Q: What does r2SCAN+rVV10//rev-vdW-DF2 give for the reaction HCOO* → HCO* + O* on Ru(10-11) (remark: the same calculation in rev-vdW-DF2 missed its lab check)?
A: The transition-state energy relative to the adsorbed reactant is 0.76 eV.

Q: What does r2SCAN+rVV10 give for the reaction O-H* + Zr(NEtMe)4 → O-Zr(NEtMe)3* + HNEtMe (first ligand exchange) on hydroxylated ZrO₂ (monoclinic) (1̄11), 4.5 bridging OH/nm^2 (1.33 nm² supercell) (remark: not checked against measurements)?
A: The adsorption energy of the reactant before it reacts (negative values mean binding) is -2.37 eV, the energy of reaction between isolated reactants and isolated products is -2.35 eV, the reaction energy at the most stable site found, from separated reactants to separated products is -3.16 eV, the reaction energy from separated reactants to adsorbed products, before desorption is -3.01 eV and the energy cost of desorbing the gaseous product from the surface is 0.66 eV.

Task: estimate the r2SCAN + T-matrix and Boltzmann transport result for H on N's site in wurtzite AlN (P63mc) (charge -1, 1 unpaired electron, H relaxed off the site, like an interstitial beside a vacancy, no free-carrier scattering, 1e20 defects/cm³) (remark: this method missed its lab check on dopants that give free carriers; the defect's scattering is probably a little low; leaves out scattering by the defect's spin or reorientation; the change in the bonds probably reaches beyond the atoms calculated).
Answer: mean defect-induced phonon scattering rate at 2 THz 11 ns⁻¹, mean defect-induced phonon scattering rate at 3 THz 280 ns⁻¹, mean defect-induced phonon scattering rate at 4 THz 110 ns⁻¹, mean defect-induced phonon scattering rate at 6 THz 160 ns⁻¹, mean defect-induced phonon scattering rate at 8 THz 120 ns⁻¹ and mean defect-induced phonon scattering rate at 12 THz 170 ns⁻¹

Task: estimate the r²SCAN result for shear displacement of 1/2[11̄0] across the (111) slip plane in CdTe (F4̄3m) (on the shuffle plane) (remark: not checked against measurements).
Answer: γus (normal and lateral relaxation) 407 mJ/m² and u_max/u_slip on the γ-line, relaxed both normal to the plane and sideways 0.5

Task: estimate the r2SCAN with semicore states result for an O atom (bonded to 1 In and 3 Zn at 1.98 to 2.10 Å) in amorphous ternary oxide containing indium and zinc in a mole ratio of 1 to 1 (non-defective cell, melt-quench realization 3) (remark: such values missed their lab check; a learned potential made the glass; the sign means little, as η is near 1).
Answer: ¹⁷O quadrupolar coupling constant C_Q 2.09 MHz

Q: What does RPBE//rev-vdW-DF2 give for Sc(CH3C(O)CHC(CH2)O) adsorbed on Sc/Si-terminated ScSi(010) (axes c < a < b) (remark: the same calculation in rev-vdW-DF2 missed its lab check)?
A: The formation energy referenced to solid Sc and gas-phase CH₄, H₂O and H₂ is 4.29 eV.

Q: What does harmonic transition-state theory on r2SCAN+rVV10//rev-vdW-DF2 give for the reaction AlH3* → AlH2* + H* on Al/Ni-terminated NiAl(110) (remark: the same calculation in rev-vdW-DF2 missed its lab check on barriers)?
A: The log10 of the forward rate coefficient in s⁻¹ at 200 °C is 13.0, the log10 of the forward rate coefficient in s⁻¹ at 300 °C is 13.1, the log10 of the forward rate coefficient in s⁻¹ at 400 °C is 13.1, the common logarithm of the rate constant of the back reaction in s⁻¹ per site, at 300 °C and unit coverages is 9.9 and the log10 γ at 300 °C, γ = reaction probability per gas-surface collision is 0.0.

Task: estimate the transition-state theory on r2SCAN+rVV10 result for the etch step (*O)3Si(NH2) + HF(g) → (*O)2SiF(NH2) + *OH (HF breaking the Si-O back bond) on α-cristobalite SiO2(101) with 4.9 single silanols per nm² (1.63 nm² cell) (remark: this method missed its lab check on barriers; a higher saddle may lie on the way).
Answer: log₁₀ of the barrier-crossing rate (s⁻¹ per free site) from the gas phase at 250 °C and 1 Torr -3.8, log₁₀ of the barrier-crossing rate (s⁻¹ per free site) from the gas phase at 600 °C and 1 Torr -1.4, base-10 logarithm of the first-order rate constant in s⁻¹ for reaction of the adsorbed reactant at 25 °C -12.0, base-10 logarithm of the first-order rate constant in s⁻¹ for reaction of the adsorbed reactant at 250 °C -1.4 and base-10 logarithm of the first-order rate constant in s⁻¹ for reaction of the adsorbed reactant at 600 °C 4.2

Q: What does LAK on r2SCAN geometries give for an In atom (with a share of the trapped electrons; neighbours O at 2.17, 2.28 and 2.34 Å; nearest metal In at 2.97 Å; 3.02 Å from the defect) at interstitial H (charge -1; as a hydroxyl; nearest metals Ga at 2.5 Å, Ga at 2.5 Å, Ga at 2.8 Å, Ga at 2.9 Å and In at 3.0 Å) in amorphous InGaZnO4 (remark: such values missed their lab check, which had only other elements; a learned potential made the glass; metals trap two of the electrons, and in HSE06 such forms are almost never as stable as charge +1; includes a lasting rearrangement of the glass)?
A: The QCC C_Q for In-115 is -353 MHz and the EFG asymmetry parameter η is 0.58.

Q: What does scalar-relativistic r2SCAN give for an isolated neutral Zn–Cd atom pair (lowest state found, E_int/Vnn, with Vnn the nuclear repulsion energy) (remark: not checked against measurements)?
A: The screening function at an interatomic distance of 0.35 Å is 0.101, the screening function at an interatomic distance of 0.4 Å is 0.0808, the screening function at an interatomic distance of 0.45 Å is 0.0657, the screening function at an interatomic distance of 0.5 Å is 0.0521, the screening function at an interatomic distance of 0.6 Å is 0.0331 and the screening function at an interatomic distance of 0.7 Å is 0.0223.

Q: What does r²SCAN give for F on O's site next to a vacancy of O in alpha-Al2O3 (R-3c) (charge +1) (remark: such values missed their lab check, which had only other elements)?
A: The initial-state Al 2p core-level shift ΔEB with respect to the perfect crystal for the atom at 1.2 Å from the defect centre is 0.72 eV, the initial-state Al 2p core-level shift ΔEB with respect to the perfect crystal for the atom at 2.2 Å from the defect centre is 0.46 eV, the initial-state Al 2p core-level binding-energy shift relative to the perfect crystal, averaged over 2 atoms 2.6 Å from the defect center is 0.68 eV, the initial-state Al 2p ΔBE referenced to the defect-free host (1 atom, distance to defect center 3.1 Å, algebraic minimum over 2 nonequivalent sites at that distance) is 0.34 eV, the initial-state Al 2p core-level binding energy shift relative to the pristine crystal for an atom 3.1 Å from the defect center (higher value of 2 inequivalent site types at that distance) is 0.69 eV and the initial-state Al 2p core-level shift ΔEB with respect to the perfect crystal for the atom at 3.2 Å from the defect centre is 0.33 eV.

Task: estimate the PBEsol on HSE06 geometries result for Ti on Hf's site next to a vacancy of O in monoclinic HfO2 (P21/c) (charge -2, spin 1, on the O site with 4 Hf at a mean 2.20 Å, about C1 symmetry, nucleus: Ti with 6 O at 2.13 to 2.29 Å, part of the defect and with the most spin) (remark: transition-metal guests' couplings missed their lab check; the orbital term is left out, and may be large).
Answer: titanium-47 axial hyperfine parameter b, defined by A∥ = a + 2b 2.65 MHz

Q: What does DD-PBE0 on r2SCAN+rVV10 geometries give for TiO₂:Al,Sb (rutile, 1 Al_Ti + 1 Sb_Ti in 16 f.u.) (lowest arrangement found, stress-free, space group Fmm2) (remark: not checked against measurements)?
A: The theoretical band gap Eg is 3.04 eV.

Q: What does transition-state theory on optB88-vdW//r2SCAN+rVV10 give for the reaction Mo(cht)(CO)3 → Mo(cht)(CO)2* + CO (Mo(cht)(CO)3 = tricarbonyl(cycloheptatriene)molybdenum) at a full inhibitor layer of acetic acid (bound by AcOH + NH2* → C2H3O2* + NH3; 4.3 per nm²), less one molecule per cell, on non-crystalline Si₃N₄ with 4.3 surface NH₂ and 4.3 surface NH per square nanometer (lateral cell area 1.16 nm², under 10 Pa of gas) (remark: not checked against measurements; its edge-sharing tetrahedra may be unusually reactive; one patch of a glass that a learned potential made; the slab has a lower form; with estimated vibrations)?
A: The log10 of the net rate per site in s⁻¹ at 150 °C, ignoring competing reactions is -10.0, the log10 of the net rate per site in s⁻¹ at 250 °C, ignoring competing reactions is -8.4 and the log10 of the net rate per site in s⁻¹ at 350 °C, ignoring competing reactions is -7.2.

Task: estimate the LAK on r2SCAN geometries result for an O atom (bonded to 2 In and 2 Zn; to 2 In and 1 Zn without the defect; 2.79 Å from the defect) at interstitial H (charge -1; as H on metal; nearest metals Zn at 1.7 Å, In at 1.9 Å, Zn at 2.3 Å, In at 2.7 Å and In at 3.3 Å) in amorphous mixed oxide of indium, gallium and zinc in the atomic proportions 3:1:1 (remark: such values missed their lab check; a learned potential made the glass; usually not the lowest form at this charge; includes a lasting rearrangement of the glass).
Answer: ¹⁷O quadrupolar coupling constant C_Q 2.61 MHz

Task: estimate the PBE0-D3(BJ)/SMD//B3LYP-D4 result for the aqueous cleavage of the Hf-N bond of Hf(NH2)3-NHHf(NH2)3 (a cluster model of a nitrogen-rich nitride of Hf) by HF with H3O⁺ (via initial addition of the incoming ligand to the metal, 1 M etchant as a preformed complex, 3 added explicit waters) (remark: this method missed its lab check; the metal has fewer neighbors than in many solids, so may react far more easily than its film; the metal may hold too few waters; ωB97M-V's barriers on metals are below measured ones; forms with a further bridge, which can be much lower, were left out).
Answer: Gibbs free energy barrier at 25 °C (largest rise from the reactants or any preceding minimum) 41.3 kJ mol⁻¹ and lg(k/s⁻¹) per bond from Eyring theory at 25 °C and c(preassociated etchant) = 1 mol/L 5.6

Task: estimate the CCSD(T)//PBE0-D3(BJ) result for the gas-phase reaction Hf(SiH3)(NMe2)3 → Hf(NMe2)3 + SiH3 (remark: not checked against measurements).
Answer: DH_298 (bond dissociation enthalpy) 301.2 kJ mol⁻¹

Q: What does CCSD(T)//ωB97X-D3(BJ) give for gaseous AlH2(SH) (name: dihydrido(sulfanyl)aluminium) (remark: not checked against measurements)?
A: The vertical ionization potential is 10.31 eV, the adiabatic ionization energy is 9.76 eV, the adiabatic electron affinity (EA_a) is 0.44 eV and the anion vertical detachment energy is 1.26 eV.

Q: What does DD-r2SCAN give for a substitutional Ga impurity at the Hf site in ordered Hf₀.₅Zr₀.₅O₂ (Pc) (M_tot = 2 μ_B at q = +1, M_tot = 1 μ_B at q = 0, metastable state at q = +1) (remark: the same atoms are lower as another defect; the host also self-traps holes; from an extrapolated curve; such barriers missed their lab check, and real ones can be far lower)?
A: The height of the crossing point above the initial-state minimum in the configuration coordinate diagram, hole capture at q = 0 is 0.02 eV and the ΔEb for h⁺ capture (Marcus), initial charge state 0 is 0.02 eV.

Task: estimate the r²SCAN result for the B-F pair (B_Mg–F_O) in rock-salt MgO (lowest formation energy configuration for each q) (remark: the supercell may bias an open shell's anisotropy; not checked against measurements).
Answer: minimum dE_f/dε over defect orientations for biaxial tensile strain in the (001) plane, q = +1, EF at the VBM -72 meV/%, biaxial strain coefficient of the defect formation energy ((001) plane, tensile positive), highest value over all orientations, charge state +1, Fermi energy at the valence-band edge -27 meV/%, strain sensitivity of the defect formation energy under [110] uniaxial tensile stress, signed minimum over orientations (q = +1, Fermi level at VBM) -66 meV/% and max. dE_f/dε over orientations (uniaxial stress ∥ [110], tensile ε > 0, q = +1, EF = E_VBM) 15 meV/%

Task: estimate the scalar-relativistic r2SCAN result for an isolated neutral Mg–Y atom pair (lowest-lying state found, unrestricted orbitals).
Answer: ⟨S²⟩ at 0.2 Å 0.75, ⟨S²⟩ at 0.25 Å 0.75, ⟨S²⟩ at 0.3 Å 0.75, ⟨S²⟩ at 0.35 Å 0.75, ⟨S²⟩ at 0.4 Å 0.75 and ⟨S²⟩ at 0.45 Å 0.75

Task: estimate the rev-vdW-DF2//r2SCAN+rVV10 result for benzaldehyde adsorbed on Si(100)-(2×1), with one OH and one H on each dimer, and every OH on the same side of the row (coverage 0.85 × 10¹⁴ cm⁻², molecular state) (remark: not checked against measurements; at best metastable, as a reacted form is lower in r2SCAN+rVV10).
Answer: adsorption energy E_ads (negative = exothermic) -0.84 eV

Task: estimate the RPBE result for 5-atom indium cluster on the (111) surface of aluminum (lowest total energy among the structures sampled, no cluster-surface reaction) (remark: the same calculation in r2SCAN+rVV10 missed its lab check).
Answer: Eb/n relative to isolated adatoms (positive = attractive) 0.12 eV, per-atom atomisation energy of the adsorbed cluster into gas-phase atoms, leaving the clean slab 2.04 eV and dissociation energy into adsorbed 3-atom and 2-atom clusters 0.23 eV

Task: estimate the ωB97X-D3(BJ) result for gaseous [(LiH)2]⁺ (doublet, cation of: lithium hydride dimer).
Answer: Li-Li internuclear distance 3.213 Å and minimum interatomic separation between Li and H 1.745 Å

Task: estimate the r2SCAN+rVV10 result for MoCl5 adsorbed on a full inhibitor layer of ethanol (bound by EtOH + OH* → C2H5O* + H2O; 4.7 per nm²), less one molecule per cell, on a-Ta₂O₅ (4.7 OH/nm²) (surface cell area 1.27 nm²) (remark: it binds more strongly between the inhibitors; one patch of a glass that a learned potential made; the slab has a lower form).
Answer: closest approach of the molecule's Cl to any surface H atom 1.91 Å, nearest-neighbor distance from the molecule's Mo to inhibitor O 2.11 Å, height of the precursor's Mo relative to the undisturbed layer's topmost non-H atom 0.0 Å and net molecular charge in the adsorbed state (Bader partitioning) -0.21 e

Q: What does B3LYP-D4/C-PCM give for the first intermediate in the aqueous cleavage of the Si-O bond of Si(OSiH3)2(CH3)-OSiH3 (a cluster model of a low-k organosilicate) by water (3 further explicit waters, in pure water, associative path; at this point: adduct)?
A: The Si–O distance to the leaving group is 1.792 Å.

Task: estimate the rev-vdW-DF2 result for adsorbed NO on the (111) surface of molybdenum (supercell area of 1.2 nm²) (remark: the surface itself rearranges; at best metastable in rev-vdW-DF2; a forced packing, past saturation).
Answer: average chemisorption or physisorption energy per adsorbate at 17.5 per nm², negative if bound -2.19 eV

Q: What does RPBE give for a regular Si-O bond near the interface of nitrided SiO2 on 4H-SiC(11-20) (0.7 Å into the amorphous SiO2 from interface 1, total charge 0, reaction: Si-O + HF → Si-F + H-O) (remark: one path at one site in one model; an end point may not be fully relaxed; not checked against measurements)?
A: The energy of the initial state with respect to the neutral site plus free HF is 0.54 eV, the relative energy of the transition state (zero: separated neutral site and HF gas molecule) is 1.60 eV and the energy change from the isolated neutral site and gaseous HF to the final state is 1.48 eV.

Task: estimate the r²SCAN result for a Ga atom (bonded to 4 O; 3.54 Å from the defect) at an O vacancy holding two H (charge 0; as two H on metals; the missing O was bonded to 1 Ga and 3 Zn; nearest metals Zn at 2.0 Å, Zn at 2.1 Å, Ga at 2.6 Å, Zn at 2.8 Å and Zn at 3.3 Å) in amorphous mixed oxide of indium, gallium and zinc in the atomic proportions 1:3:6 (remark: such values missed their lab check; a learned potential made the glass).
Answer: ⁷¹Ga QCC (C_Q) 15.8 MHz and EFG asymmetry parameter η 0.75

Task: estimate the scalar-relativistic ωB97M-V result for an isolated neutral Ca–Ba atom pair (lowest state found, referenced to the free atoms) (remark: not checked against measurements; the basis may hold a barely bound electron too tightly).
Answer: V(r = 0.6 Å) 1056.1 eV

Task: estimate the HSE06 (relaxed in HSE06) result for N on O's site in amorphous In-Ga-Zn oxide (In:Ga:Zn = 4:2:3) (at an O site originally bonded to Ga at 1.82 Å, Zn at 1.97 Å, Zn at 2.02 Å, In at 2.26 Å) (remark: a learned potential made the glass; not checked against measurements, and a related check on crystals missed; one site in one model).
Answer: donor level (+/0) below Ec 0.84 eV, acceptor level (0/-) below Ec 1.04 eV, transition level (+/-) above Ev 1.27 eV, donor level (+/0) above Ev 1.37 eV and acceptor level (0/-) above Ev 1.17 eV

Task: estimate the RPBE ΔSCF on r2SCAN+rVV10 geometries result for a surface Ni atom (bonded to H and 4 Si, and to Si of the adsorbate; 0.2 Å above the adsorbate-free surface's top heavy atom) beside reacted trisilylamine (split into H7NSi3 (on Ni and Si), H (on Si) and H (on Ni)) on clean NiSi(010) (Pnma setting, b the shortest axis) (adsorbate coverage of 0.89 per nm²) (remark: its lab check passed, but had no case like this; the thin slab distorts; the surface is metastable, as it has a lower form; other products may be lower).
Answer: ΔEB(Ni 2p3/2) relative to the substrate line 0.08 eV